DFT results

diffusion of the interstitial N in bulk CsCl-type RhAl was studied in PBEsol (remark: not checked against measurements), where its migration barrier equals 0.12 eV.
Within r2SCAN on HSE06 geometries, substitutional P on the Ge site complexed with the Si vacancy (PGe–VSi) in zincblende Si0.5Ge0.5 (an ordered alloy, charge -2, spin 1/2, about Cs symmetry, nucleus: Si with 4 Ge at 2.41 to 2.47 Å, 2.47 Å from the atom with the most spin, mean of 2 alike) is found to have a net spin on the atom (in its Voronoi cell) of 0.071 electrons.
Within TASK on r2SCAN geometries, heavily phosphorus-doped Si3Ge (P-4m2, doping concentration 2.5 × 10²⁰ cm⁻³, 0.694% of the Si sublattice) (ordered alloy, periodic array of neutral dopants, site beside 4 Si, at the undoped r2SCAN lattice, site symmetry -42m, no spin-orbit coupling) (remark: not checked against measurements; another form is close in energy, and other methods may prefer it; the sampled k-points may miss some valleys) is found to have a Fermi level above the conduction band edge (undoped host with as many electrons in jellium) of 0.299 eV.
Within r2SCAN, Pd3Bi [Pmma, orthorhombic] (r²SCAN geometry, cell setting with c < b < a) is found to have a ballistic conductance per area (across the (111) plane) of 0.404 ×10¹⁵ S/m².
An O atom (bonded to 2 In and 1 Ga; 3.93 Å from the defect) at interstitial H (charge -1; as a hydroxyl; nearest metals In at 2.4 Å, In at 2.5 Å, In at 2.6 Å, Ga at 2.9 Å and In at 2.9 Å) in indium gallium oxide (amorphous, 3 In per 1 Ga) was studied in HSE06 on r2SCAN geometries (remark: such values missed their lab check; a learned potential made the glass; it may ionize in a larger cell; metals trap two of the electrons, and in HSE06 such forms are almost never as stable as charge +1; the sign means little, as η is near 1), where its quadrupole coupling C_Q of ¹⁷O equals 3.32 MHz.
Within HSE06//r2SCAN+rVV10, the removal of one surface atom as SiF2(g) on H-terminated Si(110) surface, one H atop each top Si atom, after F substitution of 4.8 H nm⁻² (in-plane supercell area: 1.25 nm2) (remark: not checked against measurements; an upper bound) is found to have a removal energy (at the easiest site found, with any ligands taken from the surface) of 4.27 eV.
Interstitial Cr in zinc-blende InSb [F-43m] (in the growth that favours it most, with chemical potentials relative to the elements of 0 eV for Cr) was studied in r2SCAN+rVV10 with HSE06 band edges (remark: an unsure finite-size correction; a lower state may be missing; the defect may not keep this charge in a larger cell; not checked against measurements), where its formation energy with Fermi level at valence band top (charge +3) equals 1.74 eV and its formation energy with Fermi level at valence band top (charge +2) equals 1.09 eV.
Within r2SCAN (VASP), substitutional Ga on the In site at the (111) intrinsic stacking fault in InP (indium phosphide) [F-43m, cubic] (charge state 0) is found to have a relaxation volume (far from the fault) of -13.5 Å³.
Within r2SCAN, the C11b MoSi2(110) / 4 atomic planes of bcc Ta(110) / C11b MoSi2(110) junction (films in order from the bottom, supercell of 3/7/3 surface cells, strained ≤ 2.1% to match, close-packed rows of each film at 6° then 6° to those of the film below) (remark: this method missed its lab check; an idealized interface) is found to have a work of adhesion (between the Ta and the upper MoSi2) of 4.42 J/m².
Within LAK + Boltzmann transport with a constant mean free path, B2 ZrRu [Pm-3m, cubic] (DFT-r2SCAN optimised crystal structure) (remark: the same calculation in r2SCAN missed its lab check) is found to have an ordinary weak-field Hall coefficient at 295 K (negative if electron-like) of 2.70 ×10⁻¹⁰ m³/C.
A C atom (in C4H10Al; bonded to 3 H and C; one of 2 alike) of reacted AlEt3 (split into C4H10Al (on O) and C2H5 (on Si)) on amorphous SiO2 with a surface Si-CH3 density of 4.1 nm⁻² (adsorbed at an areal density of 0.69/nm²) was studied in r2SCAN ΔSCF on r2SCAN+rVV10 geometries (remark: its lab check passed, but had no case like this; one small patch, and a learned potential made the glass; other products may be lower), where its core-level C 1s binding energy (from the vacuum level of the adsorbate-free surface, calibrated to one measured line) equals 290.19 eV.
a shorted capacitor of wurtzite Al0.67Sc0.33N (0001) between Nb(110) electrodes (8 cation planes thick, ordered alloy with zigzag chains of the rarer cation, bcc Nb strained to fit the film, abrupt single-domain model) was studied in LDA on r2SCAN+rVV10 geometries (remark: not checked against measurements; the electrode is strained by up to 5.1%), where its out-of-plane electric field in the film (negative if it opposes the polarization) equals 0.4 MV/cm.